Calculated properties

PET-OMat-S+D3(BJ) (machine-learned potential) run on half-Heusler LiGaSi(110), 4.1 Å thick finished: surface energy per unit area = 1.0 J/m²
DFT-LDA run on HfZrRuCo(110) (space group F-43m, cubic), 6.7 Å thick (remark: doubtful: it includes the strain energy of another functional's geometry) finished: surface energy per unit area = 2.4 J/m²
r2SCAN meta-GGA run on CuAl4(10-11) (space group R-3m, rhombohedral), 7.3 Å thick finished: surface energy per unit area = 1.0 J/m²
LDA (VWN) run on Y2CuAs2(11-20) (space group P63/mmc, hexagonal), 8.1 Å thick (remark: doubtful: it includes the strain energy of another functional's geometry) finished: surface energy per unit area = 1.6 J/m²
r2SCAN meta-GGA run on Zr2TiNi (space group P4mm), (110) surface, 6.5 Å film finished: surface energy per unit area = 1.7 J/m²
PET-OMat-S (machine-learned potential) run on TaW3Mo4 (space group Immm), (010) surface, 11.2 Å film finished: surface energy per unit area = 3.0 J/m²
r2SCAN meta-GGA run on Fe3Ir(0001) (space group R-3m, rhombohedral), 3.4 Å thick (remark: doubtful: it includes the strain energy of another functional's geometry) finished: surface energy per unit area = 2.5 J/m²
SevenNet-l3i5 (machine-learned potential) run on Ba2IrO6(110) (space group Fm-3m, cubic), 5.7 Å thick finished: surface energy per unit area = 0.3 J/m²
r2SCAN meta-GGA run on Rb2CuVS4(010) (space group Fddd, orthorhombic), 9.9 Å thick finished: surface energy per unit area = 0.3 J/m²
HSE06 hybrid DFT run on Ga2AlSb3(100) (space group Cmc21, orthorhombic), 6.5 Å thick finished: surface energy per unit area = 0.5 J/m²
r2SCAN+SOC run on ordered InP0.4As0.6(100) (space group C2, monoclinic), 9.5 Å thick (remark: doubtful: it includes the strain energy of another functional's geometry) finished: surface energy per unit area = 0.9 J/m²
MACE-MPA-0 (machine-learned potential) run on Co3AuSn2 (space group P-3m1), (10-10) surface, 11.2 Å film finished: surface energy per unit area = 1.2 J/m²
DFT (PBEsol) run on Nb5Te4(101) (space group I4/m, tetragonal), 6.8 Å thick finished: surface energy per unit area = 1.2 J/m²
r2SCAN meta-GGA run on Na2CdSiSe4(100) (space group I-4, tetragonal), 16.7 Å thick (remark: doubtful: it includes the strain energy of another functional's geometry) finished: surface energy per unit area = 0.3 J/m²
HSEsol run on Nb4InC2P(11-20) (space group P-6m2, hexagonal), 4.8 Å thick (remark: doubtful: it includes the strain energy of another functional's geometry) finished: surface energy per unit area = 2.6 J/m²
DFT (PBEsol) run on Nb3WCN3(11-20) (space group P3m1, trigonal), 7.3 Å thick finished: surface energy per unit area = 3.3 J/m²
DFT (PBEsol) run on Ti4Fe5Ga(110) (space group P4/mmm, tetragonal), 6.2 Å thick finished: surface energy per unit area = 2.7 J/m²
AM05 run on Rb2VCl3F(100) (space group Immm, orthorhombic), 6.3 Å thick (remark: not the ground state; doubtful: it includes the strain energy of another functional's geometry) finished: surface energy per unit area = 0.3 J/m²
SevenNet-0 (machine-learned potential) run on HfZr2TiO8 (space group Imm2), (100) surface, 10.1 Å film (remark: doubtful: a label or description may not fit the structure that was computed) finished: surface energy per unit area = 0.9 J/m²
TM run on Ba3AlN3 (space group P63/m), (11-20) surface, 8.0 Å film (remark: doubtful: it includes the strain energy of another functional's geometry) finished: surface energy per unit area = 0.9 J/m²
SevenNet-0 (machine-learned potential) run on Ta4Al2CN(11-20) (space group P-3m1, trigonal), 4.5 Å thick finished: surface energy per unit area = 2.2 J/m²
EAM (force field) run on Ag6Al(11-20) (space group R-3, rhombohedral), 7.6 Å thick finished: surface energy per unit area = 1.1 J/m²
DFT (PBEsol) run on ordered Si0.5Ge0.5O2(010) (space group Cmmm, orthorhombic), 9.2 Å thick finished: surface energy per unit area = 1.2 J/m²
optB86b-vdW run on ScBiS3(100) (space group P21/m, monoclinic), 12.2 Å thick (remark: doubtful: it includes the strain energy of another functional's geometry) finished: surface energy per unit area = 0.6 J/m²